Simulation summary

With G0W0 from r2SCAN (with r2SCAN's spin-orbit coupling added), we obtain for Li2ZnSe2 (space group P3m1) a calculated G0W0+SOC direct band gap of 2.99 eV and a calculated difference between the direct and fundamental band gaps (G0W0+SOC) of 0.00 eV.